First-principles data

## CsSe₃YZn (No. 63)
r2SCAN results
minimum directional electron effective mass: 0.29 m₀
heaviest principal electron mass: 3.09 m₀
electron density-of-states effective mass: 1.24 m₀
splitting between the lowest and next conduction bands at the conduction band minimum: 0.45 eV
closest approach in energy of the next band to the lowest conduction band in the vicinity of the CBM: 0.20 eV
energy of the lowest opposite-spin conduction state above the conduction band minimum: 0.00 eV